{"compound": "Ni₅TiBSi₂", "space_group": "Amm2", "method": "PBEsol", "average nearest-neighbor distance around Ni (CN = 2) [Å]": 2.199}